Computed values

DFT (PBEsol) gives TaV6 [#139] an elastic constant C33 of 282.3 GPa, an elastic constant C44 of 25.36 GPa, a VRH Poisson's ratio of 0.411, a longitudinal wave velocity of the polycrystalline aggregate of 5.414 km s⁻¹, a S-wave velocity of the polycrystalline material of 2.104 km s⁻¹ and a ΘD (elastic) of 297.1 K.
r2SCAN meta-GGA predicts that β-cristobalite-type GeO2 [I-42d] has an elastic constant C33 of 53.01 GPa, an elastic constant C44 of 19.15 GPa, a VRH Poisson's ratio of 0.225, a longitudinal wave velocity of the polycrystalline aggregate of 3.841 km s⁻¹, a S-wave velocity of the polycrystalline material of 2.289 km s⁻¹ and a ΘD (elastic) of 299.2 K. Experiment gives GeO2 (amorphous) a longitudinal speed of sound of 3.61 km/s (290 K). Experiment gives GeO2 (amorphous, vitreous) a Poisson's ratio of 0.197 (298 K). Experiment gives GeO2 (rutile, P42/mnm) a transverse speed of sound of 4.9 km/s (298 K). Experiment gives GeO2 (tetragonal, P42/mnm) a Debye temperature of 870 K.
optB88-vdW gives CsScZnF6 [#149] an elastic constant C33 of 44.44 GPa, an elastic constant C44 of 18.76 GPa, a VRH Poisson's ratio of 0.354, a longitudinal wave velocity of the polycrystalline aggregate of 4.198 km s⁻¹, a S-wave velocity of the polycrystalline material of 1.996 km s⁻¹ and a ΘD (elastic) of 254.9 K.
DFT (PBEsol) predicts that SrCd3Ga2 [#191] has an elastic constant C33 of 76.63 GPa, an elastic constant C44 of 19.45 GPa, a VRH Poisson's ratio of 0.323, a longitudinal wave velocity of the polycrystalline aggregate of 3.350 km s⁻¹, a S-wave velocity of the polycrystalline material of 1.712 km s⁻¹ and a ΘD (elastic) of 200.7 K.